First-principles data

When ordered Mg0.5Zn0.5O (No. 156) ((0001) plane strained biaxially by -4.5%, remaining dimensions unchanged) is calculated with SevenNet-l3i5 (machine-learned potential), the strain energy per atom is 48.85 meV atom⁻¹ and the average in-plane stress (tensile positive) is -15.41 GPa. When HfPtSi (No. 62) is calculated with PET-OMat-S+D3(BJ) (machine-learned potential), the lowest optical phonon frequency at Γ (imaginary shown as negative) is 84.93 cm^-1.